Calculated properties

crystal	space group	system	functional	result
monoclinic Ti4Rh4As3P	Pm	-	DFT (PBEsol)	density of states within about 0.4 eV of the Fermi level 0.441 states/eV per atom
hexagonal Mg2NiAl	P6_3/mmc	ε_[1-100] = +1.5%, uniaxial	r2SCAN meta-GGA	lattice constant a 4.286 Å; lattice constant c 8.491 Å; density 3.338 g/cm³; mean distance to the nearest neighbour 2.632 Å; shortest distance from Ni to its first shell of neighbours 2.448 Å; longest distance from Ni to its first shell of neighbours 2.487 Å
orthorhombic PbHg2STe2	Imm2	-	r2SCAN meta-GGA	volume 36 Å³/atom
Fe6CoSi	P4/mmm	-	r2SCAN meta-GGA	density of states within about 0.2 eV of the Fermi level 0.670 states/eV per atom; spin polarisation near the Fermi level -48.32 %; largest spin moment on one atom 2.551 μB